Calculations on the (112̄0) surface of In₂Au₅Sb₂ (space group P3̄m1) (slab thickness = 4.1 Å) with DFT-HSE06 yield a DOS within ~0.2 eV of EF of 0.284 states/eV per atom.
With DFT-r2SCAN, we obtain for the V_C⁰ defect (next to 6 W) in AlWNbC (space group P3̄m1) (32 atoms per supercell) a DOS within ~0.4 eV of EF of 0.341 states/eV per atom.
Calculations on a neutral Al vacancy in Sr2AlNbO6 (space group I4/m) (40-atom cell) with DFT-HSE06 yield a calculated width of the largest electronic gap close to EF of 3.206 eV, a calculated energy gap between occupied and unoccupied states of 0.000 eV and a maximum atom-resolved spin moment of 0.411 μB.
Calculations on a neutral Pd vacancy in BaLaPd2As2 (space group P-3m1) (24-atom cell, from the pure elements) with DFT-HSE06 (remark: doubtful: it includes the strain energy of another functional's geometry) yield an E_form of 1.48 eV.
Calculations on the B_C defect in AuCsC₂ (space group P4/mmm) (1-in-32 replacement) with DFT-r2SCAN yield a lattice constant a of 4.790 Å, a lattice parameter c of 5.204 Å, an average distance from the impurity site to its closest neighbour of 1.386 Å and a relative variation of the volume per atom of 0.408 %.
Calculations on a neutral Ca vacancy (13-fold site) in SrCa3Zn2 (space group P4mm) (24-atom cell) with DFT-r2SCAN yield a mean radial shift ⟨Δr⟩ of the defect's first neighbours (negative if inward) of -0.035 Å and a largest displacement magnitude among host-lattice atoms of 2.011 Å.
Calculations on Mn₂Fe₄GeGa (space group Amm2) with DFT-r2SCAN (remark: doubtful: it includes the strain energy of another functional's geometry) yield a mixing energy relative to Mn₆GeGa and Fe₆GeGa in the Amm2 structure of 31.39 meV atom⁻¹.
With MACE-MPA-0 (machine-learned potential), we obtain for the (112̄0) surface of In₄PAsSb₂ (space group P3m1) (slab thickness = 6.6 Å) a surface energy of 0.37 J/m^2.